Simulation summary

gaseous Ru(CH3CH2O)Cp(CO)2 by ωB97X-D3(BJ) → total dipole moment 3.71 D
bare (111) slab of bixbyite-phase Y2O3, C atom (in C3H9Si; bonded to 3 H and Si; one of 2 alike) of reacted SiMe3Cl (split into C3H9Si (on O and Y) and Cl (on Y)), at a coverage of 0.52/nm² by HSE06 ΔSCF on r²SCAN+rVV10 geometries (remark: not checked against measurements; other products may be lower) → C 1s binding energy shift relative to C bonded to 3 H and one Si in gas-phase SiMe3Cl -1.24 eV
gas-phase dissociation SbH2(NHtBu) → SbH2 + NHtBu by r²SCAN-D4//ωB97X-D3(BJ) (remark: not checked against measurements) → D_0 2.10 eV
one substitutional bromine atom on the molybdenum sublattice 4.6 Å beneath the Mo/Si-terminated (110) facet of tetragonal-phase MoSi2, optimized geometry has Br off its nominal site by RPBE on rescaled rev-vdW-DF2 geometries (remark: the same calculation in rev-vdW-DF2 missed its lab check on pure metals) → formation energy of substitutional Br on the Mo site relative to HBr(g) − 1/2 H2(g) and Mo(s) 7.83 eV
H interstitial near the SiO2/Si(001) interface (model 2), 1.4 Å from interface 1 into the Si, 2×Si bonds at Q = +1, 1×Si bonds at Q = -1, EF at Si valence-band top, chemical potential from the isolated H2 molecule by HSE06 (remark: one site in one model; not checked against measurements) → formation energy, charge state +1 0.14 eV
interstitial O at the Σ3 (111)[1-10] symmetric tilt grain boundary in CsCl-type NiAl, one solute atom per 0.57 nm² by RPBE (remark: not checked against measurements; the fracture surfaces are metastable) → Rice-Wang strengthening energy per solute atom (positive = strengthening, negative = embrittling), solute left at its as-cleaved site -1.18 eV
zircon-type HfSiO4, antisite Si on the Hf sublattice, N↑ − N↓ equivalent to 1 μB at q = +1 and 0 μB at q = 0 by HSE06 (remark: the same atoms are lower as another defect; such energies were too low in their lab check) → vertical emission energy for radiative electron capture at charge state +1 5.36 eV, vertical photoionization energy for hole emission from charge state +1 1.88 eV
amorphous In-Ga mixed oxide with a molar In-to-Ga ratio of 1:2, O atom (bonded to 1 In and 3 Ga; 2.69 Å from the defect) at interstitial H (charge -1; as a hydroxyl; nearest metals Ga at 2.5 Å, Ga at 2.5 Å, Ga at 2.5 Å, Ga at 2.6 Å and In at 2.8 Å) by LAK on r²SCAN geometries (remark: such values missed their lab check; a learned potential made the glass; metals trap two of the electrons, and in HSE06 such forms are almost never as stable as charge +1; includes a lasting rearrangement of the glass) → ¹⁷O C_Q 1.98 MHz
reaction Ru(EtCp)(dmpd)* → Ru(CH3C(CH)CHC(CH2)CH3)(EtCp)* + H* on Ru(10-15) precovered with 11.8 H per nm², 1.69 nm² cell, dmpd: 2,4-dimethylpentadienyl by harmonic transition-state theory on RPBE//rev-vdW-DF2 (remark: may be too fast, as any rise to the separated fragments isn't counted; the reactant is unbound in this method, so this means little) → log10 k_fwd (s⁻¹) at 200 °C 13.0, log10 k_fwd (s⁻¹) at 300 °C 13.1, log10 k_fwd (s⁻¹) at 400 °C 13.1
initially bare TiN(100), after adding 8.4 O per nm², one impact of a neutral 25 eV Ar atom, incident along the normal, aimed at a point 0.1 Å from the highest Ti atom, on a line that passes 0.10 Å from Ti at the top and 1.90 Å from O 0.2 Å above the top, slab at 0 K, depths below the host's highest atom, negative above it by r²SCAN molecular dynamics (remark: one trajectory, not a mean) → PE gain (t = 1.2 fs) -0.02 eV, PE gain (t = 7.1 fs) -0.04 eV, PE gain (t = 13 fs) -0.06 eV, PE gain (t = 18.9 fs) 0.55 eV, PE gain (t = 24.9 fs) 7.34 eV, PE gain (t = 28.7 fs) 15.39 eV
Pd2Al3 (P-3m1) by PBEsol + non-self-consistent spin-orbit coupling on rescaled r²SCAN geometries (remark: not checked against measurements) → ballistic conductance per cross-sectional area of the bulk crystal for [11-20] transport at room temperature 0.555 ×10¹⁵ S/m²
Mo2C (Pbcn), Y migration by the vacancy mechanism, on Mo's site, paired with a vacancy of Mo, axes a < c < b by RPBE on r²SCAN geometries (remark: the same calculation in r2SCAN missed its lab check) → Ea for diffusion at constant cv 2.37 eV